- MgBeSe2 [I-42d], As on the Se site, 1 in 16: r²SCAN lattice constant a 5.644 Å, lattice constant c 10.74 Å, mean distance from the doped site to its 2 nearest neighbours 2.235 Å, change in volume per atom 0.331 %
- Y2BiO2 [I4/mmm], Cr on the Bi site, 1 in 5: r²SCAN lattice constant a 3.905 Å, lattice constant c 13.47 Å, mean distance from the doped site to its 20 nearest neighbours 3.663 Å, change in volume per atom 1.730 %